Within DFT-HSE06, a Ti-for-Zr substitution in zirconium platinum silicide (Zr2PtSi2) [C2/m] (1/14 substitution) is found to have a density of states within about 0.4 eV of the Fermi level of 0.420 states/eV per atom.
Within DFT-PBEsol, the (100) face of cerium cobalt antimonide (CeCoSb2) [P4/nmm] (d_slab = 8.6 Å) (remark: doubtful) is found to have a mean distance to the nearest neighbour of 2.519 Å, a distance between the film's outermost nuclei of 7.288 Å and a shortest distance between two atoms of 2.265 Å.
A slab cut parallel to the (10-10) plane of CrRh2 intermetallic (thickness ~12 Å, Pd replacing the outermost Rh atoms) was studied in DFT-r2SCAN, where its net magnetic moment equals 0.75 μB per atom.
Zr2AgAl2 intermetallic [P4/mbm] was studied in DFT-HSE06, where its density of states within about 0.2 eV of the Fermi level equals 0.307 states/eV per atom.
Ga substituting for Ge (site 8 of 9) in Ge9C [R3m] (1 in 36) was studied in PET-MAD-S 1.6 (machine-learned potential), where its substitution energy equals -0.05 eV.
Within DFT-PBEsol, Sr2MgAu3Al4 intermetallic [P-4m2] is found to have a density of states within about 0.4 eV of the Fermi level of 0.499 states/eV per atom.
A F-for-O substitution (site 2 of 2) in sodium iron oxide (NaFeO2) [Pc] (1/16 substitution) was studied in DFT-r2SCAN, where its net spin moment of the cell equals 1 μB and its largest spin moment on one atom equals 3.702 μB.
A neutral Ca vacancy (4-fold site) in Ca5NbN4F2 [Amm2] (36-atom cell, from the pure elements) was studied in DFT-r2SCAN, where its formation energy equals 0.72 eV.
Within DFT-HSE06, a neutral N-on-C antisite in Y8C3N [R-3m] (24 atoms per supercell, pure elements as reference) (remark: doubtful: it includes the strain energy of another functional's geometry) is found to have a formation energy of -2.22 eV.
Within DFT-HSE06, YRhNiB2C [I-4m2] is found to have a density of states within about 0.2 eV of the Fermi level of 0.168 states/eV per atom.
Ca2SF2 [P-3m1] was studied in SG4 (remark: doubtful: it includes the strain energy of another functional's geometry), where its formation energy equals -3.12 eV per atom.
In3Al3Se2Te4 [Cm] was studied in HSE06+D3, where its mean distance from Se to its 3 nearest neighbours equals 2.564 Å.
Within DFT-HSE06, the (100) face of beryllium silver tin sulfide (BeAg2SnS4) [I-42m] (d_slab = 5.2 Å) is found to have a calculated smallest direct gap of 1.654 eV.
Mo2O2I7Cl [P1] was studied in r2SCAN+rVV10, where its formation energy equals -0.94 eV per atom.
The (100) face of MnCo4Ni4 intermetallic [I4/mmm] (d_slab = 11.1 Å) was studied in HSE12 (remark: doubtful), where its work function equals 3.84 eV.
Within DFT-HSE06, the (11-20) surface of YScAsTe [R3m] (10.0 Å film) is found to have a density of states within about 0.2 eV of the Fermi level of 0.188 states/eV per atom.
SrCuCrS3 [P21/m] was studied in DFT-r2SCAN, where its formation energy equals -1.33 eV per atom.
Within PET-MAD-S 1.6 (machine-learned potential), a neutral Nb-on-Zr antisite in zirconium titanium niobium nitride (ZrTiNbN3) [C2/c] (36 atoms per supercell, pure elements as reference) is found to have a formation energy of 1.35 eV.
Within DFT (LDA), a S-for-Se substitution in a sheet of ScAgP2Se6 (1/18 substitution) is found to have a calculated widest gap near the Fermi level of 1.613 eV and a calculated gap between filled and empty levels of 1.613 eV.
Within r2SCAN+rVV10, a Ga-for-Pt substitution in Ir2Pt intermetallic [I4/mmm] (1/9 substitution) is found to have a density of states within about 0.4 eV of the Fermi level of 1.020 states/eV per atom.
lanthanum yttrium lutetium oxide (La2YLuO6) [R3] was studied in DSH, where its calculated band gap equals 6.55 eV.
Within MVS, a neutral Ba vacancy in Ba4GeP [P4/mmm] (supercell size: 24 atoms) (remark: doubtful: the average over energy may be far from the value at the Fermi level itself, and can even change the other way) is found to have a density of states within about 0.4 eV of the Fermi level of 0.440 states/eV per atom.
The (010) face of calcium lanthanum silver telluride (CaLaAgTe3) [P21/m] (d_slab = 8.7 Å) was studied in DFT-HSE06, where its ionization potential equals 5.26 eV.
The (10-11) face of hexagonal MgB2 (d_slab = 6.3 Å) was studied in DFT-r2SCAN, where its density of states within about 0.2 eV of the Fermi level equals 0.352 states/eV per atom.
Cd2Hg4Zn6Te9Se3 [Fmm2] was studied in MACE-MPA-0 (machine-learned potential), where its volume equals 31.6 Å³ per atom.
Within mBEEF, the (100) surface of CaNiSb2 [P4/nmm] (8.6 Å film) (remark: doubtful) is found to have a work function of 4.15 eV.
Pd5PtCu4 intermetallic [P2/m] was studied in DFT-PBEsol, where its volume equals 13.5 Å³ per atom.
The (001) face of PtAg8 intermetallic [I4/mmm] (d_slab = 4.0 Å) was studied in r2SCAN+SOC (remark: doubtful), where its density of states within about 0.2 eV of the Fermi level equals 0.272 states/eV per atom.
Within SOGGA, a Zn-for-B substitution in Li2BF5 [Fddd] (1/4 substitution) (remark: doubtful: the moment doesn't fit the electron count, so bands are partly filled on this k-mesh) is found to have a net spin moment of the cell of 0.887 μB and a largest spin moment on one atom of 0.174 μB.
Within DFT-PBEsol, dysprosium copper silicide (DyCu2Si2) [I4/mmm] is found to have a formation energy of -0.64 eV per atom.
A Mn-for-Ti substitution in zirconium titanium tantalum germanide (ZrTi2TaGe2) [P4mm] (1/8 substitution) was studied in DFT-HSE06 (remark: doubtful: the cells may be in different spin or electronic states, so their differences needn't come from the stated change), where its density of states within about 0.4 eV of the Fermi level equals 0.388 states/eV per atom.
Within DFT-r2SCAN, an In-for-Ge substitution (site 5 of 8) in Sn3Ge8Si [Pmm2] (1/16 substitution) is found to have a calculated gap between filled and empty levels of 0.000 eV.